First-principles data

Compound, Space group, Theory, Formation energy per atom [eV per atom]
nickel aluminum silicide (Ni2Al2Si), "P-3m1, No. 164", r2SCAN meta-GGA, -0.59
Na2GeTeS4, I-4, r2SCAN meta-GGA, -0.70
Zr-Ni-Zn compound Zr2Ni2Zn, "P4/mbm, No. 127", r2SCAN meta-GGA, -0.44
Rh-Pt-Cu compound RhPt6Cu5, "Immm, No. 71", r2SCAN meta-GGA, -0.13